## Lu7Pd2Te2 in Imm2
DFT-PBE results
ρ: 9.89 g/cm³
energy relative to competing phases: -15 meV atom⁻¹
atomization energy per atom: 4.57 eV/atom
N(E_F): 0.83 per eV per atom

## HfIr2Pt in P4/mmm
DFT-PBE results
ρ: 19.90 g/cm³
atomization energy per atom: 7.52 eV/atom
N(E_F): 0.46 per eV per atom

## Mn4RuPd3 in I4/mmm
DFT (r2SCAN) results
ρ: 9.21 g/cm³
energy relative to competing phases: 75 meV atom⁻¹
atomization energy per atom: 4.30 eV/atom
N(E_F): 0.76 per eV per atom

## Ag3CuF6 in R-3
r2SCAN+rVV10 results
ρ: 6.43 g/cm³
atomization energy per atom: 3.35 eV/atom

## palladium diselenide (PdSe2) in C2/m
r2SCAN+rVV10 results
ρ: 6.43 g/cm³
energy relative to competing phases: 79 meV atom⁻¹
atomization energy per atom: 3.53 eV/atom
N(E_F): 0.36 per eV per atom
lab value: PdSe2 (distorted pyrite-type orthorhombic, Pbca): density 6.77 g/cm³

## RbPbBiF6 in P3
DFT (r2SCAN) results
ρ: 7.15 g/cm³
atomization energy per atom: 3.93 eV/atom

## Ca3MgCo2Ni6 in Pm
DFT-PBE results
ρ: 5.65 g/cm³
energy relative to competing phases: 46 meV atom⁻¹
atomization energy per atom: 3.93 eV/atom
N(E_F): 0.86 per eV per atom

## KFe(CO3)2 in Pa-3
DFT (r2SCAN) results
ρ: 3.26 g/cm³
energy relative to competing phases: 64 meV atom⁻¹
atomization energy per atom: 5.38 eV/atom

## Cs2TlMnF6 in I4/mmm
DFT (r2SCAN) results
ρ: 5.44 g/cm³
energy relative to competing phases: 10 meV atom⁻¹
atomization energy per atom: 3.99 eV/atom

## Li3MgB2C2 in P3m1
DFT (r2SCAN) results
ρ: 1.86 g/cm³
energy relative to competing phases: 45 meV atom⁻¹
atomization energy per atom: 4.56 eV/atom
N(E_F): 0.13 per eV per atom

## SrVTcB6 in Imm2
DFT (r2SCAN) results
ρ: 5.48 g/cm³
energy relative to competing phases: 107 meV atom⁻¹
atomization energy per atom: 6.01 eV/atom
N(E_F): 0.32 per eV per atom

## LaAgAs2 in P2_1/m, non-spin-polarized
DFT (r2SCAN) results
ρ: 7.15 g/cm³
atomization energy per atom: 4.09 eV/atom
N(E_F): 0.09 per eV per atom

## Sc5Ti3Rh2Cd2 in F-43m, no spin
DFT (r2SCAN) results
ρ: 5.52 g/cm³
atomization energy per atom: 4.25 eV/atom
N(E_F): 1.28 per eV per atom

## Sr2SbBr in R-3m
r2SCAN+rVV10 results
ρ: 4.33 g/cm³
atomization energy per atom: 3.74 eV/atom

## Er3Pd2ZnAl3 in P-62m
DFT-PBE results
ρ: 8.06 g/cm³
N(E_F): 0.48 per eV per atom

## HfTa2W2C5 in R-3m, non-spin-polarized
DFT (r2SCAN) results
ρ: 14.55 g/cm³
atomization energy per atom: 8.01 eV/atom
N(E_F): 0.32 per eV per atom

## Ni2PdSe2 in I4/mmm
DFT (r2SCAN) results
ρ: 8.14 g/cm³
energy relative to competing phases: 20 meV atom⁻¹
atomization energy per atom: 3.97 eV/atom

## TiInB in R-3m
DFT (r2SCAN) results
ρ: 6.60 g/cm³
energy relative to competing phases: 93 meV atom⁻¹
atomization energy per atom: 5.02 eV/atom
N(E_F): 0.50 per eV per atom

## Cs2GeRnF6 in I4/mmm
r2SCAN+rVV10 results
ρ: 5.07 g/cm³
energy relative to competing phases: 39 meV atom⁻¹
atomization energy per atom: 3.83 eV/atom

## K2Hf2O5 in Pnna
DFT (r2SCAN) results
ρ: 6.33 g/cm³
energy relative to competing phases: 5 meV atom⁻¹
atomization energy per atom: 6.30 eV/atom

## HfMoI2Br5 in Pc
r2SCAN+U+rVV10 results
ρ: 4.68 g/cm³
energy relative to competing phases: 31 meV atom⁻¹

## MgTi2Cu2P4 in P-3m1
DFT (r2SCAN) results
ρ: 4.38 g/cm³
energy relative to competing phases: 25 meV atom⁻¹
atomization energy per atom: 4.36 eV/atom
N(E_F): 0.24 per eV per atom

## CsIBr in I4/mmm
DFT (r2SCAN) results
ρ: 3.76 g/cm³
energy relative to competing phases: 6 meV atom⁻¹
atomization energy per atom: 2.46 eV/atom

## CrTi2O6 in C2/m
r2SCAN+U results
ρ: 4.44 g/cm³

## Ba2CeWO6 in Fm-3m
DFT (r2SCAN) results
ρ: 7.37 g/cm³
energy relative to competing phases: 63 meV atom⁻¹
atomization energy per atom: 6.34 eV/atom

## InGaBr2 in Pmma
r2SCAN+rVV10 results
ρ: 4.95 g/cm³
energy relative to competing phases: 79 meV atom⁻¹
atomization energy per atom: 2.78 eV/atom

## HgFe2Se4 in Fd-3m
r2SCAN+rVV10 results
ρ: 6.53 g/cm³
atomization energy per atom: 3.30 eV/atom
N(E_F): 0.10 per eV per atom

## ThPtGe in P6_3mc
hybrid DFT (HSE06) results
ρ: 12.81 g/cm³

## CaPb2Te3 in R-3c
r2SCAN+rVV10 results
ρ: 6.80 g/cm³
energy relative to competing phases: 52 meV atom⁻¹
atomization energy per atom: 3.57 eV/atom

## boron trichloride (BCl3) in P6_3/m
r2SCAN+D4 results
ρ: 1.88 g/cm³
energy relative to competing phases: -359 meV atom⁻¹
lab value: BCl3 (hexagonal, P63): density 1.8 g/cm³ (calculated from crystal structure)

## 1T-ZrTe2 in P-3m1
r2SCAN+rVV10 results
ρ: 6.20 g/cm³
energy relative to competing phases: -72 meV atom⁻¹
atomization energy per atom: 4.72 eV/atom
N(E_F): 0.20 per eV per atom
lab value: density 6.38 g/cm³, cohesive energy 4.58 eV per atom (heats of formation)

## K2ZrGe2O7 in C2/c
DFT (r2SCAN) results
ρ: 4.08 g/cm³
energy relative to competing phases: -43 meV atom⁻¹
atomization energy per atom: 5.35 eV/atom